Simulation summary

| Compound | Method | Intrinsic electron or hole concentration at room temperature [cm^-3] | Intrinsic electron or hole concentration at 600 K [cm^-3] | Intrinsic electron or hole concentration at 900 K [cm^-3] |
|---|---|---|---|---|
| half-Heusler TiNiSn | HSE06 + SOC | 8.7e+14 | 7.8e+17 | 9.8e+18 |